First-principles data

[PBE] Ga3AlSb4 (R3m), +1% uniaxial strain along [0001]: lattice constant a = 4.395 Å, lattice constant c = 43.41 Å, density = 4.962 g/cm³, mean distance to the nearest neighbour = 2.696 Å, shortest distance from Al to its first shell of neighbours = 2.696 Å, longest distance from Al to its first shell of neighbours = 2.713 Å
[PBEsol] orthorhombic AgCuCo2Nb2 (Pmma, No. 51): lattice constant a = 4.981 Å, lattice constant b = 4.896 Å, lattice constant c = 6.788 Å, density = 9.531 g/cm³, mean distance to the nearest neighbour = 2.491 Å, shortest distance from Ag to its first shell of neighbours = 2.491 Å